Simulation summary

compound  case  method  remark  result
reaction IrCp(CO)2* + O* → IrCp(CO)* + CO2* on Ir(111)  -  rev-vdW-DF2  this method puts whole depositions too far uphill  ΔEr (each adsorbed species calculated separately) 0.45 eV
reaction MoH(cyclo[CCHCHCHCH])(CO)3* → MoH(CO)3* + cyclo[CCHCHCHCH]* on Mo(110)  -  optB88-vdW//rev-vdW-DF2  this method puts whole depositions too far uphill  ΔEr (each adsorbed species calculated separately) -0.42 eV
*CH3CH(CH3)NC(CH3)NC(CH2)CH2 → *CH3C(CH3)NC(CH3)NC(CH2)CH2 + *H over Cu(111)  -  RPBE//rev-vdW-DF2  not checked against measurements  ΔEr (each adsorbed species calculated separately) 0.40 eV
amorphous Al2O3 with 7.2 OH per nm²  reaction O-H* + TiCl4 → O-TiCl3* + HCl, 1.11 nm² cell  rev-vdW-DF2//r²SCAN+rVV10  not checked against measurements; one patch of a glass that a learned potential made; other bonds change too; the slab has a lower form  energy change of reaction from isolated reactants to adsorbed products -1.11 eV; net reaction energy with reactants and products at infinite separation -0.73 eV; desorption energy of the gaseous by-product 0.38 eV
Si(111) with one H bonded to every outermost Si atom  etch step (*Si)3SiCl + HCl(g) → (*Si)2SiCl2 + *SiH (HCl breaking the Si-Si back bond), 1.15 nm² cell  rev-vdW-DF2//r²SCAN+rVV10  not checked against measurements; other bonds change too  ΔE from the separated reactants to the product 0.25 eV
the reaction SiN(C(CH3)(NCH3))(CH3)* → Me-amd* + Si* on Rh(111)  Me-amd: N,N'-dimethylacetamidinate  r²SCAN+rVV10//rev-vdW-DF2  not checked against measurements; the slab's lower magnetic state isn't used  ΔEr (each adsorbed species calculated separately) -0.04 eV
*Ru(CH2CHCH2) → *Ru(CH2CCH2) + *H over Ru(0001)  -  r²SCAN+rVV10//rev-vdW-DF2  this method puts whole depositions too far uphill  ΔEr (each adsorbed species calculated separately) -0.22 eV
clean AlN(000-1) with a 2×2 Al-adatom reconstruction  reaction In(CH3)3(g) → In(CH3)2* + CH3* (dissociative adsorption; In(CH3)2 goes to the N rest atom and CH3 to the Al adatom) at an adatom and the nearest rest atom (bare Al and bare N), 1.00 nm² cell  rev-vdW-DF2//r²SCAN+rVV10  not checked against measurements; other bonds change too  ΔE_rxn from the separated reactants to the product -4.36 eV
methylated amorphous SiO2 as a model for SiOCH, with 2.8 Si–CH3 nm⁻² and 1.4 OH nm⁻²  reaction O-[C4H12NSi]* + Ta(NMe2)5 → O-Ta(NMe2)4* + [C4H12NSi]NMe2 (Ta(NMe2)5 = pentakis(dimethylamido)tantalum) at a full inhibitor layer of bis(dimethylamino)dimethylsilane (bound by SiMe2(NMe2)2 + H* → SiC4H12N* + C2H7N; 0.7 per nm²), 1.45 nm² cell  ωB97M-V//r²SCAN+rVV10  not checked against measurements; one patch of a glass that a learned potential made; the slab may have a lower form  energy change of reaction from isolated reactants to adsorbed products -0.69 eV; net reaction energy with reactants and products at infinite separation -0.39 eV
β-Si3N4(0001) with surface group densities of 6.0 nm⁻² (OH) and 6.0 nm⁻² (NH)  reaction N-H* + RuO4 → N-RuO3(OH)*, 1.50 nm² cell  r²SCAN+rVV10  not checked against measurements; the slab has a lower form  energy change of reaction from isolated reactants to adsorbed products 1.17 eV
reaction Ni(CH3CH(CH2)NC(CH3)NCH(CH3)CH3)(iPr-amd)* → Ni(iPr-amd)* + CH3CH(CH2)NC(CH3)NCH(CH3)CH3* on Al/Ni-terminated NiAl(110)  iPr-amd: N,N'-diisopropylacetamidinate  optB88-vdW//rev-vdW-DF2  this method puts whole depositions too far uphill  ΔEr (each adsorbed species calculated separately) -0.14 eV
amorphous InGaZnO4 with 6.9 OH per 100 Å² of surface  reaction HfCl4 → HfCl3* + Cl* at a full inhibitor layer of butanethiol (bound by BuSH + OH* → C4H9S* + H2O; 5.2 per nm²), 1.16 nm² cell  rev-vdW-DF2//r²SCAN+rVV10  not checked against measurements; a surface atom is drawn up, over an unknown barrier; in the adsorbed product the ligand only bridges to the surface; one patch of a glass that a learned potential made; the slab has a lower form  energy change of reaction from isolated reactants to adsorbed products 0.09 eV
the reaction Ir(acac)3* → Ir(CH3C(O)CHC(CH2)O)(acac)2* + H* on Al/Ir-terminated IrAl(110)  acac: acetylacetonate  rev-vdW-DF2  this method puts whole depositions too far uphill  ΔEr (each adsorbed species calculated separately) -1.72 eV
elementary step Cp2ScCl_ads + AlI2_ads → Cp2Sc_ads + AlClI2_ads on the Al/Sc-terminated (111) facet of Al3Sc  -  rev-vdW-DF2  this method puts whole depositions too far uphill  ΔEr (each adsorbed species calculated separately) -0.01 eV
SiCl3F(a) → SiCl3(a) + F(a) on the Si-terminated (110) face of Mo5Si3  -  RPBE//rev-vdW-DF2  not checked against measurements  ΔEr (each adsorbed species calculated separately) -0.18 eV
AlCl2I(a) → AlClI(a) + Cl(a) on the Al-terminated (110) face of Al3Ti  -  RPBE//rev-vdW-DF2  this method puts whole depositions too far uphill  ΔEr (each adsorbed species calculated separately) 0.07 eV